Computed values

r2SCAN+rVV10 predicts that C$_{12}$H$_{16}$N$_2$O$_4$S$_2$ (P2$_1$) has a 2p orbital population per N atom (occupied states) of 3.6, a DOS-weighted average of E − E$_{VBM}$ over occupied N 2p states of -6.22 eV, a 3p orbital population per S atom (occupied states) of 3.5 and a DOS-weighted average of E − E$_{VBM}$ over occupied S 3p states of -2.41 eV.
DFT-r2SCAN predicts that K$_2$CdHfS$_4$ (P2/m) has an electron effective mass along b of 0.26 m₀, an effective electron mass m*$_e$ (∥ [101]) of 1.1 m₀ and a m$_e$* at 7° from [10$\bar{1}$] of 36 m₀.
DFT-r2SCAN predicts that La$_{12}$Fe$_6$Bi (Im$\bar{3}$) has a 6s orbital population per Bi atom (occupied states) of 1.7, an occupied Bi 6s band center relative to the Fermi level of -10.91 eV, a 6p orbital population per Bi atom (occupied states) of 3.7 and an occupied Bi 6p band center relative to the Fermi level of -2.52 eV.
DFT-r2SCAN gives Ba5PuN4H2 (No. 38) an atomic volume of 23.4 Å³/atom.
DFT-r2SCAN predicts that CsCl-type LaMg has a N_5d(E$_F$) of La in states/(eV·La atom) of 1.67 and a N_4f(E$_F$) of La in states/(eV·La atom) of 0.12.
DFT-r2SCAN gives Tl$_2$AcOs$_3$O$_{12}$ (R$\bar{3}$m) a heat of formation of -1.42 eV per atom.
DFT-r2SCAN predicts that Ba$_2$Ni$_5$Si$_4$ (C2/m) has an abs. cross section per particle volume (small sphere in water, 400–700 nm) of 23 μm²/μm³ and an abs. cross section per particle volume (small sphere in water, 700–1350 nm) of 6.8 μm²/μm³.
DFT-r2SCAN gives Ta$_2$Mo (P4/mmm) an average net Bader charge per Ta atom of 0.29 e and an average net Bader charge per Mo atom of -0.58 e.
r2SCAN+rVV10 predicts that KSrAs (Pnma) has an electric field gradient V$_{zz}$ at K of -0.82 ×10²¹ V/m², an EFG asymmetry parameter η at the K site of 0.82, a size of the K NMR quadrupolar coupling C$_Q$ of 1.20 MHz, a highest pure quadrupole resonance frequency of potassium of 0.665 MHz, an electric field gradient V$_{zz}$ at Sr of 3.18 ×10²¹ V/m² and an EFG asymmetry parameter η at the Sr site of 0.44.
DFT-r2SCAN gives Mg10Ag3Ga3 (P-62m) a G-modulus of 31.8 GPa, a modulus of elasticity in tension of 79.2 GPa, a transverse contraction ratio of 0.24, a density of 4.06 g/cm^3, a bulk modulus (K) of 51.3 GPa and an elastic anisotropy index Aᵁ of 0.08.
DFT-HSE06 gives ZnBe$_2$F$_6$ (C2/c) a theoretical smallest valence-to-conduction band separation at the same k-point of 8.74 eV and a bandgap calculated with spin–orbit coupling (SOC) of 8.53 eV.
r2SCAN+rVV10 gives CsMnP2Se7 (C2) a local magnetic moment on Mn of 3.88 μB.
r2SCAN+U predicts that CeScCl5 (P21/m) has a magnetization of 0.13 T.
r2SCAN+U+rVV10 gives TlMnCl$_4$ (Cccm) a theoretical VBM–CBM gap of 0.64 eV.
DFT-r2SCAN gives NaLiSb$_2$S$_4$ (C2) an electric field gradient V$_{zz}$ at Na of 0.21 ×10²¹ V/m², an EFG asymmetry parameter η at the Na site of 0.16, a size of the Na NMR quadrupolar coupling C$_Q$ of 0.529 MHz, a highest pure quadrupole resonance frequency of sodium of 0.266 MHz, an electric field gradient V$_{zz}$ at Li of 0.047 ×10²¹ V/m² and an EFG asymmetry parameter η at the Li site of 0.87.
DFT-r2SCAN predicts that AgAu2 (P-3m1) has an average net Bader charge per Ag atom of 0.26 e and an average net Bader charge per Au atom of -0.13 e.